First-principles data

With r2SCAN meta-GGA, we obtain for AuB [P4/nmm] a volume of 12 A^3/atom.